tungsten tantalum nitride (WTa3N4) [P-3m1, trigonal] by SCAN => density of states within about 0.2 eV of the Fermi level 0.225 states/eV per atom